Crystal  Space group  System  Functional  Remark  Result
CaCrF₄  I4/mcm  F-site Cl, 1 in every 16 substituted  GGA-PBEsol  -  net spin magnetisation per cell 16 μB; maximum site-projected spin moment 3.424 μB
Al₅GaN₆  P31m  neutral N vacancy (site 3 of 3), cell size N_atoms = 36  DFT-LDA  -  net spin magnetisation per cell 1 μB; maximum site-projected spin moment 0.068 μB
SnGe₂N₄  P2₁/m  Ge-site Ga (site 1 of 2), 1 in every 12 substituted  r2SCAN meta-GGA  -  net spin magnetisation per cell 0.998 μB; maximum site-projected spin moment 0.232 μB
TlBiSe₂ (thallium bismuth selenide)  R3̄m  neutral antisite Bi on the Tl sublattice, cell size N_atoms = 28  GGA-PBEsol  doubtful  net spin magnetisation per cell 0.191 μB; maximum site-projected spin moment 0.036 μB
ordered Al₁.₅Ga₀.₅O₃  R3  Al-site Mo (site 3 of 3), 1 in every 12 substituted  GGA-PBEsol  -  net spin magnetisation per cell 3 μB
In₂GaAlN₄  P3m1  Al-site Cd, 1 in every 4 substituted  HSEsol  doubtful  net spin magnetisation per cell 0.000 μB; maximum site-projected spin moment 0.003 μB
TiSiC₂  P3m1  Si-site Bi (site 1 of 3), 11.1% Bi doping  revPBE  -  net spin magnetisation per cell 0.997 μB; maximum site-projected spin moment 0.117 μB
filled skutterudite LaFe₄Sb₁₂  -  Fe-site Ru, 12.5% Ru doping  GGA-PBEsol  -  net spin magnetisation per cell 1.577 μB; maximum site-projected spin moment 0.317 μB
alpha-NaH₂N  -  neutral H vacancy, cell size N_atoms = 32  PBE+D3(BJ)  -  net spin magnetisation per cell 1 μB; maximum site-projected spin moment 0.810 μB
ordered AlP₀.₅As₀.₅  R3m  Al-site Ge (next to 1 As and 3 P), -1.2% (0001) biaxial strain ({111} of the parent cubic lattice), 1 out of 14 replaced  HSEsol  doubtful  net spin magnetisation per cell 0.249 μB; maximum site-projected spin moment 0.029 μB
BN (boron nitride)  P6̄m2  N-site O (site 1 of 2), 1 in every 24 substituted  optB88-vdW  -  net spin magnetisation per cell 0.997 μB; maximum site-projected spin moment 0.077 μB
MnS (manganese sulfide)  R3̄m  Mn-site Ga, 1 in every 14 substituted  GGA-PBEsol  -  net spin magnetisation per cell 4.001 μB; maximum site-projected spin moment 4.036 μB
ordered Ga₀.₆Al₀.₄As  R3m  neutral Ga vacancy (site 3 of 3), cell size N_atoms = 40  GGA-PBEsol  doubtful  net spin magnetisation per cell 0.218 μB; maximum site-projected spin moment 0.041 μB
otavite (CdCO3)  R-3c  B substituting for C, 25% B  r2SCAN meta-GGA  doubtful  net spin magnetisation per cell 0.999 μB
GeC (germanium carbide)  -  neutral Ge vacancy in a sheet, cell size N_atoms = 32  DFT-LDA  -  net spin magnetisation per cell 3.995 μB; maximum site-projected spin moment 0.469 μB
In₃P₂As  P3m1  P-site Si (site 2 of 2), 1 in every 8 substituted  r2SCAN+D4  doubtful  net spin magnetisation per cell 0.220 μB; maximum site-projected spin moment 0.031 μB
ZB indium arsenide  -  neutral In vacancy, cell size N_atoms = 32  GGA-PBE  doubtful  net spin magnetisation per cell 0.000 μB; maximum site-projected spin moment 0.000 μB
MgSbF₅  P2₁/c  Mg-site Fe, 1 in every 4 substituted  WC  -  net spin magnetisation per cell 4 μB; maximum site-projected spin moment 3.662 μB
β-germanium nitride  P6₃/m  neutral Ge vacancy, cell size N_atoms = 28  GGA-PBEsol  -  net spin magnetisation per cell 4.001 μB
Zr₄S₂Se₃Te₃  P3m1  neutral Se vacancy (site 3 of 3), cell size N_atoms = 48  r2SCAN+rVV10  doubtful  net spin magnetisation per cell 0.188 μB; maximum site-projected spin moment 0.011 μB
cubic sodium bismuthide  -  neutral Bi vacancy, cell size N_atoms = 32  PBE0  -  net spin magnetisation per cell 1 μB; maximum site-projected spin moment 0.054 μB
Li₂O (lithium oxide)  R3̄m  O-site N, doped with 12.5% nitrogen and biaxially strained by +2% in the (111) plane  GGA-PBEsol  -  net spin magnetisation per cell 1 μB; maximum site-projected spin moment 0.616 μB
ordered W₀.₂₅Mo₀.₇₅O₃  Pm  O-site P (site 4 of 12), 4.17% P doping  DFT-LDA  -  net spin magnetisation per cell 0.998 μB; maximum site-projected spin moment 0.543 μB
GaAlNP  P3m1  Al-site Pb (3-fold site), 1 in every 8 substituted  r2SCAN+rVV10  doubtful  net spin magnetisation per cell 0.260 μB; maximum site-projected spin moment 0.041 μB